Calculated properties

Within optB86b-vdW, Y6AlGaN2 [Fm-3m] is found to have a volume of 21.2 Å³ per atom.
cubic LaSrMgIn [F-43m] was studied in r2SCAN+rVV10, where its density of states within about 0.2 eV of the Fermi level equals 0.625 states/eV per atom and its mean Fermi velocity equals 3.568 10⁵ m/s.